DFT results

IrAg2NaCl8 [#10] | r²SCAN+rVV10 | avg. Bader vol. (Na): 8.8 Å³ | avg. Bader vol. (Ag): 17.8 Å³ | avg. Bader vol. (Ir): 14.1 Å³ | avg. Bader vol. (Cl): 27.0 Å³
Ca3Ni4Al7 [C2/m] | DFT (r2SCAN) | bulk resistivity times mean free path along the axis where the product is largest: 41.9 ×10⁻¹⁶ Ω m²
CuBaBSe3 [#12] | r²SCAN+rVV10 | energy separation between the two highest valence bands: 0.01 eV
ZnPd3Ba4 [#25] | DFT (r2SCAN) | plasma energy ħω_p: 2.55 eV | vF,rms: 3.82 ×10⁵ m/s | ρ0λ product: 32.6 ×10⁻¹⁶ Ω m² | minimum plasma energy ħω_p: 2.01 eV | maximum plasma frequency: 3.05 eV | resistivity–mean free path product along the best axis: 25.8 ×10⁻¹⁶ Ω m²
ZrAgZn [P63/mmc] | DFT (r2SCAN) | nearest-neighbour Ag–Zn distance: 2.67 Å | distance between nearest zirconium atoms: 2.86 Å
Al5Ag3La2 [#72] | DFT (r2SCAN) | number of 3p electrons per aluminum atom in filled states: 2.3 | EF-referenced center of mass of the occupied Al 3p partial DOS: -2.57 eV
Np3HgRb2S8 [#160] | r²SCAN+rVV10 | mean atomic volume: 32.4 Å3/atom
MnZnF6 [#148] | r²SCAN+U | C15: -7.5 GPa
Ac3SbN2 [#63] | r²SCAN+rVV10 | me*[001]: 0.41 m_0 | conduction-band effective mass along b: 0.44 m_0 | electron mass parallel to the a-axis: 0.74 m_0
ZrHf4Sc3N8 [#166] | DFT (r2SCAN) | reflectance at 450 nm: 10 % | reflectance at 550 nm: 89 % | reflectance at 633 nm: 93 % | reflectance at 650 nm: 93 %
Au2Ca3Ge [#65] | DFT (r2SCAN) | DOS at the Fermi level (SOC included): 0.43 per eV per atom
FeB-type CuY [#62] | DFT (r2SCAN) | spectral extent of optical hyperbolicity: 0.00 eV | mean imaginary part of the interband dielectric function from 800 to 2500 nm: 42
Pd2RhMg3 [#164] | DFT (r2SCAN) | C11: 200 GPa | C12: 73.6 GPa | C13: 66.9 GPa | C33: 208 GPa | C44: 56.3 GPa | C14: -8.9 GPa
Pb2Cd2KCs3 [#6] | r²SCAN shifted to the HSE06 gap | long-wavelength refractive index: 3.43 | optical permittivity ε_opt: 11.8 | real part of the complex refractive index at 589 nm: 3.59 | birefringence Δn at long wavelengths: 0.798 | optical birefringence at 589 nm: 0.957 | direct-transition absorption onset at α = 1 × 10⁴ cm⁻¹: 0.68 eV
PdY6Si2 [#189] | DFT (r2SCAN) | net magnetic moment μ: 0.33 μB/atom
YNi3Zn9 [C2/m] | DFT (r2SCAN) | C11: 199 GPa | C12: 72.0 GPa | C13: 76.2 GPa | C22: 167 GPa | C23: 110 GPa | C33: 167 GPa